Computed values

formula; symmetry; case; method; calculated band-gap energy [eV]
RbRuF₆ (rubidium hexafluororuthenate(V)); No. 166; (11-20) facet, film 7.8 angstroms in thickness; HSE06 hybrid DFT; 3.83
intermetallic MgPt₂In(100) surface; No. 139; film 4.2 angstroms in thickness; HISS; 0.00